Q: What does ωB97X-D3(BJ) give for gaseous SiH2Me⁻ (singlet, anion of: dihydrido(methyl)silicon)?
A: The Hirshfeld charge on the Si atom is -0.37 e, the Hirshfeld charge on each lone H on the central Si is -0.17 e and the Hirshfeld charge on the methyl ligand is -0.30 e.

Task: estimate the r2SCAN+rVV10 result for a surface Mo atom (bonded to O and 10 Mo, and to C of the adsorbate; 1.2 Å below the adsorbate-free surface's top heavy atom) beside intact adsorbed CO2 on Mo(110) with one threefold-site O atom per two top-layer Mo atoms (2×1 periodicity) (θ = 0.89 nm⁻²).
Answer: bond length Mo-O 2.07 Å, shortest bond length Mo-Mo 2.61 Å, longest bond length Mo-Mo 3.38 Å and bond length Mo-C (to the adsorbate) 2.09 Å

Task: estimate the r2SCAN+rVV10 result for the reaction Si-O + HBr → Si-Br + H-O of one molecule with one Si-O bond in a-SiO2 (one scissile bond of 1.63 Å selected for a low-lying transition state, with 4 O around the target Si and 2 Si around the leaving O, whose other bond is at 122° to it) (remark: this method missed its lab check on reaction energies; a learned potential made the glass).
Answer: free energy of reaction (each gas at 1 bar, 25 °C) 1.01 eV, free energy of reaction (each gas at 1 bar, 400 °C) 1.54 eV and free energy of reaction (each gas at 1 bar, 900 °C) 2.21 eV

Task: estimate the r2SCAN result for Cu substituting for Ru at the metastable form of the coincidence interface of RuAl(110) with O-terminated α-quartz SiO2(0001) (one impurity atom per 1.26 nm², near-coincidence match of 10:6 surface cells, in-plane rotation 0°, misfit accommodated by straining SiO2 1.1% and -1%) (remark: this method missed its lab check; an idealized interface, with no sites tried inside the SiO2; the partner has distorted; the clean interface may be only metastable; the fracture surfaces are metastable; the host has moments that may be an artifact; the interface was relaxed in a higher electronic state; the conductor would break within itself first; the bare oxygen-rich face may have a lower form).
Answer: Rice-Wang change in the work of separation per solute atom (negative if embrittling) (solute on the RuAl fracture surface) 0.50 eV and change in the work of separation per area (solute on the RuAl fracture surface) 0.06 J/m²

Task: estimate the PBEsol result for Zr5Al4 (space group P63/mcm, no. 193) (crystal structure from r2SCAN).
Answer: mean Fermi velocity 2.87 ×10⁵ m/s

Task: estimate the r2SCAN-D4//ωB97X-D3(BJ) result for the gas-phase reaction Al(CH3CH(CH3)O)(CH3)2 + HOSiH2OSiH2OH → Al(OSiH2OSiH2OH)(CH3CH(CH3)O)(CH3) + CH4 (second reactant: a molecular model of a pair of neighbouring silanols; surface modeled: silica) (remark: not checked against measurements; a proton relay through the neighboring OH wasn't searched, and can be far lower).
Answer: activation enthalpy at 298 K (from separated reactants, singlet path) -75.1 kJ/mol

Task: estimate the rev-vdW-DF2//r2SCAN+rVV10 result for the reaction Sc* + 3 F* + C2H6(g) → Sc vacancy + ScF2(C2H5)(g) + HF(g) at a top Sc atom (originally bonded to 5 F) on (100) ScF3 at the fivefold site (1.62 nm^2 surface supercell) (remark: r2SCAN+rVV10 missed its lab check on which materials etch; the vacancy's form may be peculiar to r2SCAN+rVV10).
Answer: overall reaction energy per atom removed 7.57 eV

Task: estimate the r2SCAN-D4//ωB97X-D3(BJ) result for the gas-phase DEA reaction HO2 + e⁻ → OH + O⁻ (parent molecule: hydroperoxyl radical) (remark: not checked against measurements).
Answer: thermochemical threshold energy at 0 K 1.46 eV

Task: estimate the PBEsol result for Bi3 cluster adsorbed on the bare (100) surface of distorted cubic TaN (lowest-energy structure found, unreacted with the surface) (remark: the same calculation in r2SCAN+rVV10 missed its lab check; a soft, vacancy-free slab, unlike the real crystal).
Answer: binding energy per atom against isolated adatoms (positive if bound) 0.33 eV, energy to detach one atom as an isolated adatom 0.59 eV and binding energy per atom against free atoms (positive if bound) 3.30 eV

Q: What does PBEsol give for the band of the C-H stretch of CH2 bonded to C and N (mixed with the symmetric C-H stretch of CH3 bonded to N; the lower in wavenumber of 2 such; 2 modes per cell) at the reacting site after the step Hf(NEtMe)4 → Hf(NEtMe)3* + NEtMe* on bare Si(100), with buckled dimers (p(2×2)) (1.2 nm² cell) (remark: the product may have lower forms)?
A: The mean length of the stretching bonds is 1.116 Å.

Q: What does r2SCAN+rVV10 give for Ruddlesden-Popper Ca3Ti2O7 ((001) film at -2% biaxial strain, space group Cmc21) (remark: not checked against measurements)?
A: The mean bond length of Ca is 2.424 Å, the shortest bond of Ca is 2.284 Å, the effective coordination number of Ca is 6.7, the largest displacement of Ca from its ideal site is 0.20 Å, the mean bond length of Ti is 1.937 Å and the shortest bond of Ti is 1.910 Å.

Task: estimate the HSE06 result for the (021) twin boundary in monoclinic ZrO2 (remark: not checked against measurements; a lower structure may exist; may depend on the cell's size).
Answer: grain boundary energy 1.461 J/m²